Computed values

According to BEEF-vdW on rev-vdW-DF2 geometries, an ordered monolayer of the alcohol C8H18O (R-OH → RO* + ½ H2, R = octyl) on bare Co(0001) (4.76 molecules per nm², 1 per cell) (remark: this kind of calculation missed its lab check; such changes were mostly too negative) has a work function difference (coated minus uncoated) of -1.91 eV. According to BEEF-vdW on rev-vdW-DF2 geometries, an ordered monolayer of the amine C6H7N (R-NH2 → RNH2*, R = phenyl) on pristine Cu2O(111) (1-molecule cell, 3.23 molecules/nm²) (remark: this kind of calculation missed its lab check; such changes were mostly too negative; a non-stoichiometric surface may be more stable; includes a rearrangement of the surface) has a work function shift relative to the uncoated surface, from the vacuum potential step in the absence of band bending of -1.86 eV. At the rev-vdW-DF2 level, an ordered monolayer of the carboxylic acid C7H5F9O2 (R-COOH → RCOO* + ½ H2, R = 1H,1H,2H,2H-perfluorohexyl) on clean Cu(111) (1-molecule cell, 2.6 molecules/nm²) (remark: this kind of calculation missed its lab check; such changes were mostly too negative) shows a work function difference (coated minus uncoated) of -0.23 eV. At the rev-vdW-DF2 level, an ordered monolayer of the phosphonic acid C10H6F17O3P (R-PO(OH)2 → RPO3* + H2, R = 1H,1H,2H,2H-perfluorodecyl) on clean Ru(0001) (2-molecule cell, 3.17 molecules/nm²) (remark: this kind of calculation missed its lab check; such changes were mostly too negative) shows a work function difference (coated minus uncoated) of 0.79 eV. According to BEEF-vdW on rev-vdW-DF2 geometries, an ordered monolayer of the carboxylic acid C19H38O2 (R-COOH → RCOO* + ½ H2, R = octadecyl) on clean W(110) (1-molecule cell, 4.72 molecules/nm²) (remark: this kind of calculation missed its lab check; such changes were mostly too negative) has a work function difference (coated minus uncoated) of -2.10 eV. At the rev-vdW-DF2 level, an ordered monolayer of the carboxylic acid C13H26O2 (R-COOH → RCOO* + H*, R = dodecyl, H* on a surface anion) on Al2O3(0001) (α phase, clean surface) (1-molecule cell, 5.11 molecules/nm²) (remark: this kind of calculation missed its lab check; such changes were mostly too negative) shows a work function shift relative to the uncoated surface, from the vacuum potential step in the absence of band bending of -0.49 eV. At the BEEF-vdW on rev-vdW-DF2 geometries level, an ordered monolayer of the aminosilane C10H17NSi (O-H* + R-SiMe2(NMe2) → O-SiMe2R* + HNMe2, R = phenyl) on α-cristobalite SiO2(101) with 4.9 single silanols per nm² (2.45 molecules per nm², 2 per cell) (remark: this kind of calculation missed its lab check; such changes were mostly too negative) shows a work function shift relative to the uncoated surface, from the vacuum potential step in the absence of band bending of -0.79 eV. According to r2SCAN+rVV10 on rev-vdW-DF2 geometries, an ordered monolayer of the carboxylic acid C7H6O2 (R-COOH → RCOO* + ½ H2, R = phenyl) on pristine TiN(100) (1-molecule cell, 3.74 molecules/nm²) (remark: this kind of calculation missed its lab check; such changes were mostly too negative) has a work function difference (coated minus uncoated) of -0.08 eV. According to rev-vdW-DF2, an ordered monolayer of the thiol C11H24OS (R-SH → RS* + H*, R = 11-hydroxyundecyl, H* on a surface anion) on pristine anatase TiO2(101) (2-molecule cell, 3.45 molecules/nm²) (remark: this kind of calculation missed its lab check; such changes were mostly too negative; protons moved, so the layer isn't quite the equation's product) has a work function shift relative to the uncoated surface, from the vacuum potential step in the absence of band bending of -0.78 eV. At the optB88-vdW on rev-vdW-DF2 geometries level, an ordered monolayer of the phosphonic acid C4H11O3P (R-PO(OH)2 → RPO3H* + H*, R = butyl, H* on a surface anion) on HfO2(-111) (monoclinic, clean surface) (2-molecule cell, 4.58 molecules/nm²) (remark: this kind of calculation missed its lab check; such changes were mostly too negative; a proton has passed between the heads, so the equation gives their average form) shows a work function shift relative to the uncoated surface, from the vacuum potential step in the absence of band bending of -1.43 eV. According to rev-vdW-DF2, an ordered monolayer of the amine C18H39N (R-NH2 → RNH2*, R = octadecyl) on ZrO2(-111) (monoclinic, clean surface) (1-molecule cell, 2.25 molecules/nm²) (remark: this kind of calculation missed its lab check; such changes were mostly too negative) has a work function shift relative to the uncoated surface, from the vacuum potential step in the absence of band bending of -1.38 eV. According to rev-vdW-DF2, an ordered monolayer of the sulfonic acid C8H18O3S (R-SO3H → RSO3* + ½ H2, R = octyl) on clean Mo(110) (1-molecule cell, 4.77 molecules/nm²) (remark: this kind of calculation missed its lab check; such changes were mostly too negative) has a work function difference (coated minus uncoated) of -3.09 eV. At the r2SCAN+rVV10 on rev-vdW-DF2 geometries level, an ordered monolayer of the thiol C8H18S (R-SH → RS* + ½ H2, R = octyl) on clean Ag(111) (1-molecule cell, 4.63 molecules/nm²) (remark: this kind of calculation missed its lab check; without the metal adatoms that real thiolates bind; such changes were mostly too negative) shows a work function difference (coated minus uncoated) of -0.48 eV. At the BEEF-vdW on rev-vdW-DF2 geometries level, an ordered monolayer of the carboxylic acid C5H10O2 (R-COOH → RCOO* + ½ H2, R = butyl) on clean Au(111) (1-molecule cell, 4.58 molecules/nm²) (remark: this kind of calculation missed its lab check; such changes were mostly too negative; without the herringbone reconstruction) shows a work function difference (coated minus uncoated) of -0.62 eV. According to r2SCAN+rVV10 on rev-vdW-DF2 geometries, an ordered monolayer of the amine C4H11N (R-NH2 → RNH2*, R = butyl) on WO3(001) (monoclinic, clean surface) (2-molecule cell, 3.69 molecules/nm²) (remark: this kind of calculation missed its lab check; such changes were mostly too negative) has a work function shift relative to the uncoated surface, from the vacuum potential step in the absence of band bending of -2.15 eV. At the BEEF-vdW on rev-vdW-DF2 geometries level, an ordered monolayer of the thiol C18H38S (R-SH → RS* + H*, R = octadecyl, H* on a surface anion) on pristine GaN(10-10) (2-molecule cell, 4.06 molecules/nm²) (remark: this kind of calculation missed its lab check; such changes were mostly too negative) shows a work function shift relative to the uncoated surface, from the vacuum potential step in the absence of band bending of -0.75 eV.